Calculated properties

Formula, System, Functional, Remark, Electron energy at which the ionization cross section peaks [eV]
gaseous AlCl(NCO), name: chloro(isocyanato)aluminium, binary-encounter-Bethe (BEB) theory on G0W0 levels//ωB97X-D3(BJ), not checked against measurements, 74